First-principles data

| crystal | symmetry | system | theory | remark | electron work function [eV] |
|---|---|---|---|---|---|
| MgSc2B6 | P6/mmm | (10-10)-oriented surface, thickness t = 14.0 Å | HSEsol | doubtful | 3.84 |
| Ta2NbWRu2 | Cmmm | (100)-oriented surface, thickness t = 8.9 Å | HISS | - | 4.76 |
| PdSnSe2 | - | (11-20)-oriented film, thickness t ≈ 8 Å (ordered-cell indices) | DFT (PBEsol) | - | 4.54 |
| HfPt2 | - | (101)-oriented film, ~13 Å thick ({301} of the parent tetragonal lattice) | HISS+SOC | - | 4.74 |
| Pt3Ni | Pmmm | (110)-oriented surface, thickness t = 8.8 Å | hybrid DFT (HSE06) | - | 5.26 |
| TiWCu | P4/nmm | (100)-oriented surface, thickness t = 4.7 Å | r²SCAN+D3(BJ) | - | 3.84 |
| ZrAu2Ga | - | (110)-oriented film, film thickness ~9 Å | MS-PBEl | - | 4.58 |
| TiMoC | - | (110) film, about 8 Å thick | DFT (r2SCAN) | - | 3.46 |
| HfWSi2C4 | P3m1 | (11-20)-oriented surface, thickness t = 6.4 Å | r²SCAN+SOC | - | 3.97 |
| ThRuSi3 | I4mm | (100) surface, 4.2 Å film | DFT (r2SCAN) | - | 4.24 |
| PdAuSb2 | P-3m1 | (10-10)-oriented surface, thickness t = 11.1 Å | DFT (PBEsol) | - | 4.56 |
| Mo3InS3 | P63/m | (0001) surface, 11.1 Å film | r²SCAN+SOC | doubtful: the cells may differ in a second way, such as a distortion that only some of them made, so their differences needn't come from the stated change | 4.64 |